{"formula": "MnPd3Ag2", "sg": "Cmmm", "xc": "r2SCAN", "net spin moment [μB/atom]": 0.00}
{"formula": "Al2 C1 S1", "sg": "No. 122", "xc": "GW (G0W0 from r2SCAN)", "calculated energy band gap [eV]": 2.97}
{"formula": "Ca1 Ga2 Ir1 Rh1", "sg": "No. 129", "xc": "r2SCAN", "bulk modulus K [GPa]": 125}
{"formula": "Fe8 Mo3 W1", "sg": "No. 156", "xc": "r2SCAN", "Fe–Fe nearest-neighbor distance [Å]": 2.36, "first-neighbor distance r(Mo–Fe) [Å]": 2.78, "first-neighbor distance r(W–Fe) [Å]": 2.78}
{"formula": "BaMn(SO4)2", "sg": "P321", "xc": "r2SCAN+U", "volume [Å³/atom]": 14.4}
{"formula": "Ba1 Ni4 Sb2", "sg": "No. 166", "xc": "r2SCAN", "Ni–Ni nearest-neighbor distance [Å]": 2.41, "first-neighbor distance r(Ni–Sb) [Å]": 2.50, "first-neighbor distance r(Ba–Sb) [Å]": 3.45}
{"formula": "Fr2H2Po", "sg": "C2/c", "xc": "r2SCAN shifted to the HSE06 gap + SOC", "refractive index at 589 nm at 29° to the c axis": 2.38, "b-axis refractive index at 589 nm": 2.42, "refractive index for 589 nm light polarised at an angle of 50° to the a-axis": 2.42}
{"formula": "Au1 Cu2 Zn3", "sg": "No. 65", "xc": "r2SCAN", "calculated SOC-corrected band gap [eV]": 0.00}